r²SCAN molecular dynamics predicts that one impact of a neutral 25 eV He atom on β-Si3N4(0001) (clean, reconstructed surface) (incident along the normal, on a line that passes 1.78 Å from N 0.8 Å below the top and 0.46 Å from Si 1.9 Å below the top, slab at 0 K) (remark: the pseudopotentials make the closest collision's repulsion too low; one trajectory, not a mean) has a final KE of the retained atoms (t = 106 fs) of 3.37 eV, a potential energy change at the end of the simulation (106 fs) of 3.05 eV and an energy transferred to the surrounding solid, modelled by damping, over the full 106 fs trajectory of 2.08 eV.

r²SCAN molecular dynamics predicts that one impact of a neutral 15 eV Ar atom on clean Si0.5Ge0.5(100) with the p(2×2) buckled-dimer reconstruction (incident along the normal, aimed at a point 0.1 Å from the middle of the widest gap between the top atoms, on a line that passes 0.51 Å from Ge 2.9 Å below the top and 1.52 Å from Ge 4.3 Å below the top, slab at 0 K) (remark: one trajectory, not a mean) has a final KE of the retained atoms (t = 335 fs) of 4.77 eV, a potential energy change at the end of the simulation (335 fs) of 3.71 eV and an energy transferred to the surrounding solid, modelled by damping, over the full 335 fs trajectory of 1.36 eV.